## Ru at the (310)[001] Σ5 STGB of bcc Mo, substitutional (Mo replaced), solute loading 6.37 atoms per nm²
PBEsol + Landauer transport results
remark: the same calculation in r2SCAN missed its lab check on pure metals' clean boundaries; may not be converged
specific resistance added to the clean boundary's: 0.096 fΩ m²
specific resistance: 0.734 fΩ m²
mean electron reflection probability: 48.1 %
Landauer conductance per area: 0.6558 ×10¹⁵ S/m²